Computed values

Crystal  Functional  Remark  Result
amorphous Si$_{0.93}$Mg$_{0.07}$O$_{0.96}$N$_{0.64}$  r2SCAN+rVV10  a learned potential made the glass  mass density 2.65 g cm⁻³
amorphous SiO$_2$-doped Al$_2$O$_3$ (14.8 mol% SiO$_2$)  r2SCAN+rVV10  a learned potential made the glass  mass density 3.189 g cm⁻³; modulus of elasticity 163.753 GPa; average cation CN 4.617; avg. bond length 1.805 Å; formation energy -3.201 eV per atom